Simulation summary

* intermetallic HfRhBi [P63mc], spin-restricted: r2SCAN+rVV10 energy of formation -0.50 eV per atom
* intermetallic TaMo2Sn [P42/mmc]: DFT-r2SCAN bulk modulus 217 GPa
* intermetallic Mg3Rh4Al [Im-3m]: DFT-PBEsol shear modulus 82 GPa, Young's modulus 207 GPa
* intermetallic Mn2FeGa [Imm2]: DFT-r2SCAN volume 13.0 Å³ per atom
* Ba4Ca2NdAgHf8O24 [Pmm2]: DFT-r2SCAN density 8.11 g/cm³, energy above competing phases 52 meV/atom
* BaHf(BO3)2 [R-3]: DFT-r2SCAN bulk modulus 100 GPa
* ScAlTeO6 [P42nm], temperature: 300: DFT-HSE06 lattice thermal conductivity in its best direction at 300 K by the Boltzmann equation in HSE06 17.68 W/(m K), mean lattice thermal conductivity with one isotope of each element at 300 K by the Boltzmann equation in HSE06 16.88 W/(m K), share of the heat-carrying phonons' scattering that is by four-phonon collisions at 300 K by the Boltzmann equation in HSE06 2.2 %, free path beyond which half of the heat is carried at 300 K by the Boltzmann equation in HSE06 65.7 nm, lattice thermal conductivity along a at 300 K by the Boltzmann equation in HSE06 16.13 W/(m K), lattice thermal conductivity along b at 300 K by the Boltzmann equation in HSE06 16.13 W/(m K)
* ordered Mg0.5Zn0.5Br2 [P21/c], (0 0 1) facet: DFT-r2SCAN surface energy 0.09 J/m²
* TiSiSe [P4/nmm]: r2SCAN+rVV10 computed band gap 0.00 eV
* magnesium nickel oxide Mg2NiO3 [C2/m]: r2SCAN+U energy of formation -2.45 eV per atom
* lithium telluride Li2Te [P63/mmc]: r2SCAN+D4 bulk modulus 27 GPa
* TlAgBi2SnSe2S3 [R3m]: DFT-HSE06 computed least direct gap 0.54 eV
* vanadium beryllium nitride V3BeN [Cmcm], spin-orbit: if heavy: r2SCAN with the coupling to phonons Sommerfeld coefficient γ in r2SCAN, with any correction for spin-orbit coupling 8.08 mJ/(mol K²)
* Lu3B3N [P-3m1], spin-orbit: if heavy: the Boltzmann equation for a metal (on r2SCAN's electron-phonon coupling, with PBEsol's spin-orbit correction) phonon-limited resistivity at 300 K in r2SCAN, with any correction for spin-orbit coupling 22.19 μΩ cm, phonon-limited resistivity at 300 K along the best direction in r2SCAN, with any correction for spin-orbit coupling 16.08 μΩ cm, ratio of the highest to the lowest resistivity by direction in r2SCAN, with any correction for spin-orbit coupling 5.74, mean free path of electrons at 300 K in r2SCAN, with any correction for spin-orbit coupling 9.4 nm, Drude lifetime of the electrons at 300 K 16.1 fs, resistivity at 300 K of a square wire 8 nm wide in r2SCAN, with any correction for spin-orbit coupling 29.0 μΩ cm
* strontium cadmium silicide Sr4CdSi7 [C2]: isotropic Eliashberg theory in r2SCAN superconducting temperature by isotropic Eliashberg theory 0.7 K
* lithium aluminum fluoride LiAlF4 [P21/c]: r2SCAN+rVV10 volume 9.5 Å³ per atom
* lithium nickel hydride LiNi4H5 [I4/m], spin-orbit: if heavy: r2SCAN with the coupling to phonons Sommerfeld coefficient γ in r2SCAN, with any correction for spin-orbit coupling 11.94 mJ/(mol K²)
* intermetallic Lu5Zr3Co16 [P-43m], (2 1 1) facet: DFT-r2SCAN surface energy 2.12 J/m²
* rubidium silver selenide RbAgSe2 [P4/mbm]: r2SCAN+rVV10 density 5.01 g/cm³, energy above competing phases 85 meV/atom, cohesive energy 2.92 eV/atom
* Sr2RhCd [P21/m]: DFT-r2SCAN ratio of the second-greatest to the greatest of the three principal plasma energies 0.91, share of sunlight that a flat surface absorbs 45 %, transmittance of daylight through a film 10 nm thick 32 %, plasmonic quality −ε1/ε2 at 633 nm 0.11, reflectance at 633 nm 52 %, contrast of the reflectance between polarisations at 633 nm 13 points
* protactinium carbide PaC2 [I4/mmm]: DFT-r2SCAN share of the positive part of the expansion at 300 K that modes with a negative Grüneisen parameter cancel, by r2SCAN 0.00 %, mean linear thermal expansion at 300 K in the full quasi-harmonic approximation by r2SCAN 7.8 10⁻⁶/K, thermal pressure coefficient from 300 to 1000 K by r2SCAN 4.57 MPa/K
* intermetallic MgZr3Tc8 [P3m1]: DFT-r2SCAN density 8.92 g/cm³, cohesive energy 6.00 eV/atom, states at Fermi level 0.934 per eV per atom
* Sm3O4F [R-3m], temperature: 300: DFT-r2SCAN lattice thermal conductivity in its best direction at 300 K by the Boltzmann equation in r2SCAN 4.12 W/(m K), mean lattice thermal conductivity with one isotope of each element at 300 K by the Boltzmann equation in r2SCAN 3.70 W/(m K), share of the heat-carrying phonons' scattering that is by four-phonon collisions at 300 K by the Boltzmann equation in r2SCAN 14.1 %, free path beyond which half of the heat is carried at 300 K by the Boltzmann equation in r2SCAN 10.3 nm, lattice thermal conductivity along a at 300 K by the Boltzmann equation in r2SCAN 4.12 W/(m K), lattice thermal conductivity along b at 300 K by the Boltzmann equation in r2SCAN 4.12 W/(m K)
* Sc2SiSe [Cmcm]: DFT-r2SCAN net moment 0.00 μB per atom